Computed values

Task: estimate the LAK on r²SCAN geometries result for an In atom (bonded to 4 O; to 5 O without the defect; 2.72 Å from the defect) at an O vacancy (charge +2; the missing O was bonded to 2 In and 1 Ga; nearest metals In at 2.1 Å, In at 2.7 Å, Ga at 3.0 Å, Ga at 3.1 Å and Ga at 3.2 Å) in In-Ga-O in the amorphous phase (In:Ga at. ratio 1:1) (remark: such values missed their lab check, which had only other elements; a learned potential made the glass; includes a lasting rearrangement of the glass; the sign means little, as η is near 1).
Answer: quadrupole coupling C_Q of ¹¹⁵In -240 MHz

Q: What does ωB97M-V/SMD//B3LYP-D4 with no outer waters give for [Ca(C3H2O4)(H2O)7]⁰(aq) (square antiprismatic, singlet, ligand bound by 1 carboxyl O; ligand, in any protonation state: malonate)?
A: The Wiberg bond order from Ca to the ligand's carboxyl O is 0.07, the lowest Wiberg bond order from Ca to water is 0.05 and the highest Wiberg bond order from Ca to water is 0.06.